{"formula": "WMn3O6", "sg": "R3", "xc": "r2SCAN+U", "net magnetic moment [μB/atom]": 0.5}